| Formula | Space group | Theory | Surface energy [J/m²] |
|---|---|---|---|
| NbW₃ (022̄1) | R3̄m | DFT (r2SCAN) | 3.58 |
| YScO₂S (011̄1) | P3m1 | DFT (r2SCAN) | 0.73 |